DFT (PBE) run on Ag2HN in R3m (remark: without LO-TO splitting) finished: highest zone-center phonon = 3122 cm-1
SevenNet-l3i5 (machine-learned potential) run on Ru11Ni in Pmm2 (remark: without LO-TO splitting) finished: highest zone-center phonon = 240 cm-1
optB88-vdW run on ordered Mo0.5W0.5S2 in P-6m2, biaxially strained by +2% in the (0001) plane (remark: without LO-TO splitting) finished: highest zone-center phonon = 441 cm-1
DFT (r2SCAN) run on Ti3VSi2Ge2 in Pmmm (remark: without LO-TO splitting) finished: highest zone-center phonon = 369 cm-1
DFT (PBEsol) run on AlPO4 in I-4 (remark: without LO-TO splitting) finished: highest zone-center phonon = 1090 cm-1
MACE-MPA-0+D3(BJ) (machine-learned potential) run on K4PtNiH4 in P4/mmm, -3% uniaxial strain along [110] (remark: without LO-TO splitting) finished: highest zone-center phonon = 1953 cm-1
DFT (PBEsol) run on In3PAs2 in Pmm2, +1% biaxial strain in the (001) plane (remark: without LO-TO splitting) finished: highest zone-center phonon = 312 cm-1
MACE-MPA-0 (machine-learned potential) run on YGa2 in P6/mmm, -3% uniaxial strain along [0001] (remark: without LO-TO splitting) finished: highest zone-center phonon = 250 cm-1
DFT (r2SCAN) run on YSc2N3 in Cmcm (remark: without LO-TO splitting) finished: highest zone-center phonon = 619 cm-1
PET-OMat-S (machine-learned potential) run on TaCu in Pm-3m (remark: without LO-TO splitting) finished: highest zone-center phonon = 155 cm-1
PET-OMat-S (machine-learned potential) run on LiCuPbN2 in P-4m2 (remark: without LO-TO splitting) finished: highest zone-center phonon = 447 cm-1
SevenNet-0 (machine-learned potential) run on Zr3NbO8 in R-3m (remark: without LO-TO splitting) finished: highest zone-center phonon = 497 cm-1
PET-MAD-S 1.6 (machine-learned potential) run on Sn3PbO4, sheet, -1.6% uniaxial strain in its plane, at right angles to a shortest lattice vector (remark: without LO-TO splitting) finished: highest zone-center phonon = 557 cm-1
SevenNet-l3i5 (machine-learned potential) run on Ti3Ni5 in Im-3m (remark: without LO-TO splitting) finished: highest zone-center phonon = 296 cm-1
CHGNet 0.3.0 (machine-learned potential) run on ordered LiTa0.5Nb0.5O3 in R-3 (remark: without LO-TO splitting) finished: highest zone-center phonon = 859 cm-1
DFT (LDA) run on LiRh in P-6m2, biaxially strained by -1% in the (0001) plane (remark: without LO-TO splitting) finished: highest zone-center phonon = 468 cm-1